Computed values

DFT (r2SCAN) gives Zr4O5N2 in I4cm a density of 5.97 g/cm³, an energy above competing phases of 1 meV/atom and a cohesive energy of 7.36 eV/atom.

DFT (r2SCAN) predicts that TlBaYSi3O9 in P-1 has a density of 5.07 g/cm³, an energy above competing phases of 2 meV/atom and a cohesive energy of 6.26 eV/atom.

r2SCAN+rVV10 gives DySi3O in R-3m a density of 4.80 g/cm³ and an energy above competing phases of 24 meV/atom.

r2SCAN+U predicts that FePt2SbO8 in P2 has a density of 8.89 g/cm³ and an energy above competing phases of 25 meV/atom.